{"compound": "monoclinic ScCu₂O₄", "space_group": "C2/c, no. 15", "method": "r²SCAN+D3(BJ)-ATM", "remark": "doubtful: the cells may differ in a second way, such as a distortion that only some of them made, so their differences needn't come from the stated change", "N(E) within ~0.4 eV of EF [states/eV per atom]": 0.254, "spin polarisation near the Fermi level [%]": 90.03, "maximum atom-resolved spin moment [μB]": 0.349}
{"compound": "monoclinic PtTa₂Te₃Se₃", "space_group": "Cm, no. 8", "method": "r2SCAN meta-GGA", "N(E) within ~0.4 eV of EF [states/eV per atom]": 0.216}
{"compound": "Ta3W3Mo", "space_group": "R3m", "system": "Re substituting for Mo, 1 in 4", "method": "r²SCAN+rVV10", "N(E) within ~0.4 eV of EF [states/eV per atom]": 0.551}
{"compound": "cubic MgSc₂In", "space_group": "Fm3̄m, no. 225", "system": "Zn_Mg, 1 in 8", "method": "DFT (PBEsol)", "N(E) within ~0.4 eV of EF [states/eV per atom]": 0.777}